compound; symmetry; theory; remark; excess enthalpy over a mechanical mixture of F-43m AlP and F-43m AlSb [meV atom⁻¹]
Al4Sb3P; P-43m; DFT-HSE06; doubtful: it includes the strain energy of another functional's geometry; 50.73